DFT results

Compound  Symmetry  System  Method  Remark  Mean electron effective mass [m_e]
In$_{2}$AlN$_{3}$  Cmc2$_{1}$, #36  biaxial ε$_{∥}$ = -1.6%, (100) plane  PW91  -  0.13
TaNbO$_{5}$  Pm, #6  -  DFT-PBE  doubtful  0.58
ordered AlAs$_{0.75}$Sb$_{0.25}$  Cm, #8  -  DFT-PBEsol  -  0.16
CsPt2Te3  R-3m  -  DFT (r2SCAN)  -  0.30
BaSrTi2O6  Amm2  -0.5% biaxial strain in the (010) plane  rev-vdW-DF2  -  0.61
tetragonal Cs2PdI6  No. 139  under biaxial strain of +1% in the (001) plane, other dimensions fixed  DFT (r2SCAN)  -  0.15
Sr$_{2}$OF$_{2}$  Cmmm, #65  -  DFT-PBE  -  0.55
orthorhombic BaSrHf2O6  Imm2  +3.38% [100]/[010] shear strain  MS2  -  0.56
Ge$_{2}$N$_{2}$O  Cmc2$_{1}$, #36  biaxial ε$_{∥}$ = +1.5%, (001) plane  PBE+D3  -  0.30
InGa$_{2}$P$_{3}$  I-4m2, #119  -  DFT-PBEsol  -  0.10
SnGeSiN4  Pm  -  DFT-PBE  -  0.26
BaPbZr$_{2}$O$_{6}$  Pmm2, #25  -  DFT-PBEsol  -  0.62